Simulation summary

With r²SCAN, we obtain for LaAg₂Sn₂ (C2/m, no. 12) a states at the Fermi level per eV per atom of its element (La 5d) of 0.46, a states at the Fermi level per eV per atom of its element (La 4f) of 0.089, a states at the Fermi level per eV per atom of its element (Ag 4d) of 0.045, a states at the Fermi level per eV per atom of its element (Sn 5s) of 0.030 and a states at the Fermi level per eV per atom of its element (Sn 5p) of 0.32. With r²SCAN, we obtain for RuB2-type osmium diboride a states at the Fermi level per eV per atom of its element (Os 5d) of 0.34 and a states at the Fermi level per eV per atom of its element (B 2p) of 0.087.